Simulation summary

crystal	system	functional	remark	adsorption energy E_ads (negative = exothermic) [eV]
SnCl4/α-cristobalite SiO2(101), single-silanol density 4.9 nm⁻²	undissociated, 0.61 molecules/nm²	ωB97M-V//r2SCAN+rVV10	the same calculation in r2SCAN+rVV10 missed its lab check	-0.64
(3-aminopropyl)triethoxysilane adsorbed on Si(100)-(2×1), with one OH and one H on each dimer, and every OH on the same side of the row	coverage 0.42 per nm², intact	rev-vdW-DF2//r2SCAN+rVV10	not checked against measurements	-1.34
Si(OEt)4 adsorbed on hydroxylated monoclinic HfO2(-111), with 2.3 terminal OH and 2.3 bridging OH per nm²	undissociated, 0.76 molecules/nm²	r2SCAN+rVV10	not checked against measurements	-2.64
NH3/a-Al2O3 (7.2 F nm⁻²)	undissociated, 0.90 molecules/nm²	rev-vdW-DF2//r2SCAN+rVV10	not checked against measurements; one small patch, and a learned potential made the glass; the surface is metastable, as it has a lower form; a bond of the surface opens	-1.66